1. the gas-phase dissociative ionization e⁻ + RhCp(CO) → Rh(CO)⁺ + Cp + 2 e⁻: B2GP-PLYP-D3(BJ)//ωB97X-D3(BJ) (remark: not checked against measurements; a ground state's spin is unsure) thermodynamic threshold energy at 0 K 11.15 eV
2. the gas-phase dissociative electron attachment e⁻ + GeCl2(NH2) → GeCl(NH2) + Cl⁻: CCSD(T)//ωB97X-D3(BJ) (remark: not checked against measurements) thermodynamic threshold energy at 0 K -1.66 eV